crystal, system, method, remark, result
clean a-HfO2 surface, "tricarbonyl(trimethylenemethane)ruthenium adsorbed on a full inhibitor layer of (dimethylamino)trimethylsilane (bound by SiMe3(NMe2) → SiC3H9* + C2H6N*; 0.8 per nm²), cell footprint 1.19 nm²", r²SCAN+rVV10, not checked against measurements; one patch of a glass that a learned potential made, ΔE_ads for the molecularly adsorbed state (negative = stable) -1.03 eV
"Ru (0001), bare", "reaction Hf(NMe2)4 → Hf(NMe2)3* + NMe2* (Hf(NMe2)4 = tetrakis(dimethylamido)hafnium) at a full inhibitor layer of butylsilane (bound by SiH3(nBu) → SiC4H10* + H2; 6.3 per nm²), less one molecule per cell,, 1.57 nm² slab cell, gas phase at 10 Pa", transition-state theory on rev-vdW-DF2//r²SCAN+rVV10, "not checked against measurements; a surface atom is drawn up, over an unknown barrier; from a constrained structure, not a true saddle; the reference layer relaxed to a lower form; with estimated vibrations", log10 of the rate constant from the adsorbed state in s⁻¹ at 250 °C -55.7
amorphous MoO3 with 4.1 × 10¹⁴ OH/cm² (model of Mo native oxide), "reaction O-[C3H9Si]* + MoCl5 → O-MoCl4* + [C3H9Si]Cl at a full inhibitor layer of (dimethylamino)trimethylsilane (bound by SiMe3(NMe2) + H* → SiC3H9* + C2H7N; 2.7 per nm²), 1.46 nm² slab cell, gas phase at 10 Pa", transition-state theory on HSE06-D3(BJ)//r²SCAN+rVV10, not checked against measurements; an unconfirmed saddle; one patch of a glass that a learned potential made; with estimated vibrations, log10 of the rate constant from the adsorbed state in s⁻¹ at 400 °C -4.7
"TiN(111), with a full layer of F in the places of the next N", "MoCl5 adsorbed, 0.93 nm² cell", optB88-vdW//r²SCAN+rVV10, not checked against measurements, ΔE_ads for the molecularly adsorbed state (negative = stable) -0.76 eV
"W (110), bare", "reaction HfCp(OMe)3 → C8H13HfO3* + H* (by C-H scission; HfCp(OMe)3 = (cyclopentadienyl)trimethoxohafnium) at a full inhibitor layer of aniline (bound by aniline → C6H6N* + ½ H2; 2.7 per nm²), 1.48 nm² slab cell, gas phase at 10 Pa", transition-state theory on rev-vdW-DF2//r²SCAN+rVV10, not checked against measurements; with estimated vibrations, log10 of the rate constant from the adsorbed state in s⁻¹ at 250 °C -1.9
a-Al2O3 slab with 7.2 surface OH per nm², "MoOF4 adsorbed on a full inhibitor layer of acetylacetone (enol) (bound by Hacac + OH* → C5H7O2* + H2O; 3.6 per nm²), cell footprint 1.11 nm²", HSE06-D3(BJ)//r²SCAN+rVV10, not checked against measurements; one patch of a glass that a learned potential made; the slab has a lower form, ΔE_ads for the molecularly adsorbed state (negative = stable) -0.62 eV
β-Si3N4(0001) with 6.0 Cl and 6.0 NH per nm², "(cyclopentadienyl)tris(dimethylamido)hafnium adsorbed, 1.50 nm² cell", transition-state theory on ωB97M-V//r²SCAN+rVV10, not checked against measurements, base-10 logarithm of the rate constant for desorption of the intact molecule in s⁻¹ at 150 °C 11.4; base-10 logarithm of the rate constant for desorption of the intact molecule in s⁻¹ at 250 °C 12.8
a-SiO2 slab with 4.1 surface OH per nm², "reaction C6H6O3P* + H* → PhPO3H2 at a full inhibitor layer of phenylphosphonic acid (bound by PhPO3H2 + OH* → PC6H6O3* + H2O; 3.4 per nm²), cell footprint 1.45 nm²", transition-state theory on rev-vdW-DF2//r²SCAN+rVV10, r2SCAN+rVV10 missed its lab check on layers' densities and losses; one patch of a glass that a learned potential made; the loss may only thin the layer; the saddle may be that of another motion; the slab has a lower form, "log10 of the net rate per site in s⁻¹ at 150 °C, for this reaction in the absence of competing ones -17.5; log10 of the net rate per site in s⁻¹ at 250 °C, for this reaction in the absence of competing ones -10.1; log10 of the net rate per site in s⁻¹ at 350 °C, for this reaction in the absence of competing ones -5.2; log10 of the net rate per site in s⁻¹ at 450 °C, for this reaction in the absence of competing ones -1.7"
"Cu (111), bare", "Mo(C6H6)2 adsorbed, 0.88 nm² slab cell, gas phase at 10 Pa", transition-state theory on optB88-vdW//r²SCAN+rVV10, not checked against measurements; a structure isn't fully relaxed, "log10 θ_eq of the intact molecule at 250 °C, neglecting reactions -2.5"
wurtzite CoO(0001) with 5.7 bridging OH per nm² (a model of cobalt's native oxide), "reaction O-H* + Ru(tmm)(CO)3 → O-Ru(CO)3(tmm·H)* (Ru(tmm)(CO)3 = tricarbonyl(trimethylenemethane)ruthenium) at a full inhibitor layer of butylphosphonic acid (bound by BuPO3H2 → PC4H10O3* + H*; 2.8 per nm²), less one molecule per cell,, 1.40 nm² cell", rev-vdW-DF2//r²SCAN+rVV10, not checked against measurements; the reference layer relaxed to a lower form; this method nearly closes the oxide's gap, "ΔE_TS (vs. separated reactants) 0.71 eV; activation energy E_a referenced to the adsorbed state 1.55 eV; change in transition-state energy due to the inhibitor (inhibited − uninhibited, most favorable site on each) 0.27 eV; ΔE, separated reactants → adsorbed products -0.32 eV"
bare Co(0001), "reaction Mo(cht)(CO)3 → C10H7MoO3* + H* (by C-H scission; Mo(cht)(CO)3 = tricarbonyl(cycloheptatriene)molybdenum), 0.84 nm² cell", optB88-vdW//r²SCAN+rVV10, not checked against measurements; other bonds change too, "ΔE, separated reactants → adsorbed products -2.12 eV"
TiC(100) (clean surface), "reaction [C4H9S]* + Ru(tmm)(CO)3 → [C4H9S]Ru(tmm)(CO)2* + CO (Ru(tmm)(CO)3 = tricarbonyl(trimethylenemethane)ruthenium) at a full inhibitor layer of butanethiol (bound by BuSH → C4H9S* + H*; 2.5 per nm²), 1.21 nm² slab cell, gas phase at 10 Pa", transition-state theory on rev-vdW-DF2//r²SCAN+rVV10, "not checked against measurements; a spectator ligand has slipped on or left its metal; from a constrained structure, not a true saddle; with estimated vibrations", log10 of the rate constant from the adsorbed state in s⁻¹ at 250 °C -7.5